Calculated properties

C4H12Br4CuN2 (space group #15), at 6 GPa | rVV10 | largest spin moment on one atom: 0.418 μB
Xe (space group #225) | DFT (LDA) | electron effective mass: 0.33 m_e
TlTaO4 (space group #13) | DFT-HSE06 | calculated smallest direct gap: 3.866 eV | hole mass (harmonic mean over directions): 0.917 m_e
Hf4FeZn (space group P4/mmm) | r²SCAN-L (remark: doubtful: it includes the strain energy of another functional's geometry) | formation energy: -0.14 eV/atom